Task: estimate the r2SCAN result for SrNiIn$_{3}$ [I4mm, No. 107].
Answer: absorption of a small sphere in water (400 to 700 nm) 19 μm²/μm³ and absorption of a small sphere in water (700 to 1350 nm) 5.7 μm²/μm³

Task: estimate the r2SCAN result for NaSiON [Pca21].
Answer: mean Bader basin volume (Na) 8.4 Å³, mean Bader basin volume (Si) 3.1 Å³, mean Bader basin volume (O) 19.0 Å³ and mean Bader basin volume (N) 15.6 Å³

Task: estimate the r2SCAN result for Ba$_{2}$YNpO$_{6}$ [C2/m, No. 12].
Answer: net moment 0.00 μB/atom

Task: estimate the r2SCAN result for ω-RhCu$_{2}$Al$_{7}$.
Answer: mean Bader charge (Rh) -5.11 e, mean Bader charge (Cu) -1.86 e and mean Bader charge (Al) 1.26 e